Simulation summary

- Ti3TaGa2C2 (P3m1), Cl-for-C substitution (next to 6 Ti), 1 in 8: r²SCAN+SOC (remark: doubtful) ΔE_sub 1.80 eV